r2SCAN+rVV10 run on MgCp2 adsorbed on amorphous SiO2 with 4.1 OH per nm², associative (non-dissociative) adsorption at 0.69 nm⁻² (remark: this method missed its lab check; partly dissociated, with a bond stretched by over 18%; one small patch, and a learned potential made the glass; the surface is metastable, as it has a lower form) finished: adsorption energy (negative if bound) = -0.91 eV